Calculations on Ga2Cd3 (P-3m1) with HISS+SOC (remark: without LO-TO splitting) yield a top zone-centre optical mode of 142 cm^-1.
Calculations on InAl2P2N (P3m1) with HISS yield a calculated band gap of 1.24 eV.